Calculated properties

With r²SCAN, we obtain for BaPd₅Sb₃ (Cmcm) a states at the Fermi level of 0.41 per eV per atom.